Simulation summary

Crystal; Space group; System; measured; Functional; Remark; Total magnetic moment per atom [μ_B/atom]
CoPt4; I4/m, tetragonal; -; -; BLYP; -; 0.58
Gd2Ni2GeSi; P-6m2, hexagonal; -; -; HISS; -; 2.56
Co4Hf3Ga; Im-3m, cubic; -; -; r2SCAN meta-GGA; -; 0.38
Nb2Mn3Sn; R-3m, rhombohedral; -; -; DFT-LDA; -; 0.52
Cu2CrInO4; C2/m; -; -; r2SCAN meta-GGA; not the ground state; 0.00
Co4Ni; I4/m, tetragonal; -; -; r2SCAN meta-GGA; -; 1.62
KMnSe2; I-4m2; -; -; HISS; doubtful: it relaxed to a cell whose proportions differ from the given one's by over 8%; 1.00
CoPt8; I4/mmm, tetragonal; biaxially strained by -0.75% in the (001) plane; -; DFT-LDA; -; 0.43
Ba2RuBO6; Fm-3m, cubic; -; -; DFT-LDA; not the ground state; 0.06
GdSeF; P4/nmm, tetragonal; lattice parameters set to GdSF values; -; DFT (PBEsol); -; 2.33
HfV3S3Se5; P3m1; -; -; rVV10; -; 0.26
MnRuZn4; P4/mmm, tetragonal; -; -; HSEsol; doubtful: it relaxed to a cell whose proportions differ from the given one's by over 8%; 0.77
H4NiO2Br2; C2/m, monoclinic; -; -; HISS; -; 0.22
L12 MnNi3; Pm-3m, cubic; -1% [001] uniaxial strain; unstrained MnNi3 (Cu3Au type (L1_2), Pm-3m): saturation moment per atom = 1.02 μB; HISS; doubtful: the run may have ended in a false, metastable or unconverged electronic or spin state; 1.48
MnFe2In3; Cmmm, orthorhombic; -; -; r2SCAN+rVV10; -; 0.00
Zr2Nb2CoIrSi4; C222, orthorhombic; -; -; HSE12s; -; 0.36